Computed values

Formula	Symmetry	Method	Result
Ba$_2$AmTaO$_6$	No. 12	DFT (r2SCAN)	distance to the convex hull 0.0 meV per atom; energy of cohesion 6.40 eV/atom; ρ$_{calc}$ 8.40 g/cm³; DFT+SOC formation energy -3.275 eV/atom
Sr$_3$BiV$_3$O$_{12}$	No. 12	r2SCAN shifted to the HSE06 gap + spin-orbit coupling	n(0) 2.09; clamped-ion dielectric permittivity ε(∞) 4.36; 589 nm refractive index 2.16; optical anisotropy Δn in the long-wavelength limit 0.051; birefringence Δn at 589 nm 0.047; Abbe value 21
Li$_4$MnNp$_3$Se$_8$	No. 166	DFT (r2SCAN)	magnetic moment 0.00 Bohr magnetons per atom
NiPd4Zn	P4/mmm	DFT (r2SCAN)	ΔH$_f$ -0.23 eV/atom
Se	No. 19	r2SCAN+rVV10	average partial charge on selenium by Bader partitioning 0.00 e
SrY$_2$InO	No. 123	DFT (r2SCAN)	N_4d(E$_F$) of Sr in states/(eV·Sr atom) 0.34; N_4d(E$_F$) of Y in states/(eV·Y atom) 0.81; N_5s(E$_F$) of In in states/(eV·In atom) 0.003; N_5p(E$_F$) of In in states/(eV·In atom) 0.021; N_2p(E$_F$) of O in states/(eV·O atom) 0.030
BaIr$_2$Zn$_3$	No. 63	DFT (r2SCAN)	Ir–Zn nearest-neighbor distance 2.54 Å; Ba–Zn nearest-neighbor distance 3.17 Å
MgPt$_8$In$_2$	No. 71	DFT (r2SCAN)	ρλ product along the least favorable axis 16.7 ×10⁻¹⁶ Ω m²